Calculated properties

Q: What does DFT-r2SCAN give for KSbF<sub>6</sub> (R-3, No. 148)?
A: The atomic volume is 18.1 A^3/atom.

Task: estimate the DFT-r2SCAN result for Pd<sub>6</sub>CuPb (P4/mmm, No. 123).
Answer: calculated density 12.17 g/cc, ΔE vs. competing phases 42 meV per atom, cohesive energy 4.06 eV/atom and density of states at the Fermi level 0.89 per eV per atom

Q: What does DFT-r2SCAN give for Na<sub>3</sub>NiO<sub>3</sub> (Cc, No. 9)?
A: The E<sub>form</sub> is -1.34 eV/atom.

Task: estimate the r2SCAN+U result for NiVSiO<sub>5</sub> (Cc, No. 9).
Answer: magnetization M 0.38 Bohr magnetons per atom